{"compound": "ordered KNa0.5Li1.5NiO2", "space_group": "C222", "method": "PET-OMat-S (machine-learned potential)", "highest zone-center phonon frequency of the computed cell [cm-1]": 660.2}
{"compound": "Br3ClCs2F2Ge", "space_group": "Fmm2", "method": "PET-MAD-S 1.6 (machine-learned potential)", "highest zone-center phonon frequency of the computed cell [cm-1]": 573.5}
{"compound": "AlCl3", "space_group": "R-3", "method": "rev-vdW-DF2", "highest zone-center phonon frequency of the computed cell [cm-1]": 435.8}
{"compound": "Co6HfSi6Ti2", "space_group": "Fmmm", "method": "SevenNet-0 (machine-learned potential)", "highest zone-center phonon frequency of the computed cell [cm-1]": 523.7}
{"compound": "Ba3Sr3Mg3ZnHg2N3", "space_group": "Pmmm", "method": "PET-OMat-S (machine-learned potential)", "highest zone-center phonon frequency of the computed cell [cm-1]": 527.7, "excess enthalpy over a mechanical mixture of Pmmm BaSrMgZnN and Pmmm BaSrMgHgN [meV per atom]": 0.423}
{"compound": "ordered Sr1.5Ca0.5SnO4", "space_group": "Amm2", "method": "SevenNet-l3i5 (machine-learned potential)", "highest zone-center phonon frequency of the computed cell [cm-1]": 749.7}
{"compound": "CaGeO9Sn3", "space_group": "C2", "method": "rigid-ion Morse (force field)", "remark": "doubtful: it relaxed to a cell whose proportions differ from the given one's by over 8%", "highest zone-center phonon frequency of the computed cell [cm-1]": 868.4, "excess enthalpy over a mechanical mixture of C2 CaGe4O9 and C2 CaSn4O9 [meV per atom]": 68.59}
{"compound": "BeHg3STe3", "space_group": "Pm", "method": "GGA-PBEsol", "highest zone-center phonon frequency of the computed cell [cm-1]": 473.1, "excess enthalpy over a mechanical mixture of Amm2 BeHg3Te4 and Amm2 BeHg3S4 [meV per atom]": 26.52}
{"compound": "Ca4GeS3Te2", "space_group": "C2", "method": "PET-OMAD-S (machine-learned potential)", "highest zone-center phonon frequency of the computed cell [cm-1]": 263.6, "excess enthalpy over a mechanical mixture of I4 Ca4GeS5 and I4 Ca4GeTe5 [meV per atom]": 59.82}
{"compound": "Sr4Al2InPbBi8", "space_group": "Pmm2", "method": "MACE-MPA-0 (machine-learned potential)", "highest zone-center phonon frequency of the computed cell [cm-1]": 147.8}
{"compound": "Co2InLa10Sn", "space_group": "I4/mmm", "method": "SevenNet-l3i5 (machine-learned potential)", "highest zone-center phonon frequency of the computed cell [cm-1]": 105.0}
{"compound": "Ba10AsP5", "space_group": "Amm2", "method": "PET-MAD-S 1.6 (machine-learned potential)", "highest zone-center phonon frequency of the computed cell [cm-1]": 212.8}
{"compound": "ordered Pb2SnSTe1.5Se0.5", "space_group": "Amm2", "method": "MACE-MPA-0 (machine-learned potential)", "highest zone-center phonon frequency of the computed cell [cm-1]": 205.5}
{"compound": "Mg4Hg6Te3S5Se2", "space_group": "C2", "method": "PET-OMAD-S+D3(BJ) (machine-learned potential)", "highest zone-center phonon frequency of the computed cell [cm-1]": 360.2, "excess enthalpy over a mechanical mixture of I-4m2 Mg2Hg3S4Se and I-4m2 Mg2Hg3Te4Se [meV per atom]": 21.95}
{"compound": "SrCa3Sn2O8", "space_group": "Amm2", "method": "SevenNet-l3i5 (machine-learned potential)", "highest zone-center phonon frequency of the computed cell [cm-1]": 776.6}
{"compound": "O4SiTi", "space_group": "P6_3mc", "method": "SevenNet-l3i5+D3(BJ) (machine-learned potential)", "highest zone-center phonon frequency of the computed cell [cm-1]": 1071}
{"compound": "Ti2Ta2Pt4Al5Cu3", "space_group": "Fmm2", "method": "EAM (force field)", "remark": "doubtful: it relaxed to a cell whose proportions differ from the given one's by over 8%", "highest zone-center phonon frequency of the computed cell [cm-1]": 329.2}
{"compound": "BaMg2NO8P", "space_group": "P3", "method": "MACE-MPA-0+D3(BJ) (machine-learned potential)", "highest zone-center phonon frequency of the computed cell [cm-1]": 1089}
{"compound": "ordered ZrFe4Si0.5Ge1.5", "space_group": "Amm2", "method": "r²SCAN", "remark": "doubtful", "highest zone-center phonon frequency of the computed cell [cm-1]": 420.6, "excess enthalpy over a mechanical mixture of P42/mnm ZrFe4Si2 and P42/mnm ZrFe4Ge2 [meV per atom]": 0.534}
{"compound": "ordered Cs0.75Rb0.25BaAs0.5Sb0.5", "space_group": "I4mm", "method": "PET-OMat-S (machine-learned potential)", "highest zone-center phonon frequency of the computed cell [cm-1]": 116.4}
{"compound": "AsO4Y", "space_group": "P6_222", "method": "MACE-MPA-0 (machine-learned potential)", "highest zone-center phonon frequency of the computed cell [cm-1]": 913.4}
{"compound": "ordered PdPtSi0.75Ge0.25", "space_group": "I4mm", "method": "MACE-MPA-0 (machine-learned potential)", "highest zone-center phonon frequency of the computed cell [cm-1]": 433.6, "excess enthalpy over a mechanical mixture of P4/nmm PdPtGe and P4/nmm PdPtSi [meV per atom]": 1.071}
{"compound": "AlAs3Ga2", "space_group": "I-4m2", "method": "GGA-PBEsol", "highest zone-center phonon frequency of the computed cell [cm-1]": 372.7}
{"compound": "IrNi2Pd3", "space_group": "Amm2", "method": "PET-OMat-S (machine-learned potential)", "highest zone-center phonon frequency of the computed cell [cm-1]": 226.5, "excess enthalpy over a mechanical mixture of Amm2 IrNi5 and Amm2 IrPd5 [meV per atom]": 25.60}
{"compound": "Bi3Nb4SbZr4", "space_group": "Amm2", "method": "PET-OMat-S (machine-learned potential)", "highest zone-center phonon frequency of the computed cell [cm-1]": 232.6}
{"compound": "AgAuSn8", "space_group": "C222", "method": "PET-OMAD-S (machine-learned potential)", "highest zone-center phonon frequency of the computed cell [cm-1]": 146.8, "excess enthalpy over a mechanical mixture of Ccce AuSn4 and Ccce AgSn4 [meV per atom]": 1.457}
{"compound": "Ga4Mo3", "space_group": "Immm", "method": "SevenNet-0 (machine-learned potential)", "highest zone-center phonon frequency of the computed cell [cm-1]": 200.7}
{"compound": "LiAgUF8", "space_group": "I-4m2", "method": "r²SCAN", "highest zone-center phonon frequency of the computed cell [cm-1]": 543.0}
{"compound": "ordered TiTa0.5Nb0.5RuAl5", "space_group": "I4/mmm", "method": "PET-OMAD-S (machine-learned potential)", "highest zone-center phonon frequency of the computed cell [cm-1]": 384.6, "excess enthalpy over a mechanical mixture of P4/mmm TiTaRuAl5 and P4/mmm TiNbRuAl5 [meV per atom]": -0.196}
{"compound": "AuCo2NaO4", "space_group": "C2/m", "method": "PET-OMAD-S (machine-learned potential)", "highest zone-center phonon frequency of the computed cell [cm-1]": 646.2}
{"compound": "N6STe2Zr6", "space_group": "P-31m", "method": "HSE", "highest zone-center phonon frequency of the computed cell [cm-1]": 659.6}
{"compound": "ordered SnSi0.5Ge0.5O3", "space_group": "C2/m", "method": "rev-vdW-DF2", "highest zone-center phonon frequency of the computed cell [cm-1]": 694.0}